Simulation summary

A neutral Pt-on-Br antisite (Pt_Br) in Cs₂PtCl₂Br₂ (Pmm2, orthorhombic) (relative to the pure elements, supercell of 28 atoms) was studied in WC (remark: doubtful: it includes the strain energy of another functional's geometry), where its formation energy E_f equals 5.63 eV.
Within PET-OMat-S (machine-learned potential), a neutral Th self-interstitial (Thᵢ) in Rb₂CaThSe₄ (P2/m, monoclinic) (relative to the pure elements, supercell of 32 atoms) is found to have a formation energy E_f of 3.38 eV.
A neutral Zn-on-Si antisite (Zn_Si) in SrCaZn₂Si₂ (P-3m1, trigonal) (relative to the pure elements, supercell of 24 atoms) was studied in r2SCAN, where its formation energy E_f equals 1.17 eV.
Within HSE06, a neutral Y self-interstitial (Yᵢ) in Y₂Zn₄GaAl₃ (P-4m2, tetragonal) (relative to the pure elements, supercell of 30 atoms) (remark: doubtful: it includes the strain energy of another functional's geometry) is found to have a formation energy E_f of 4.09 eV.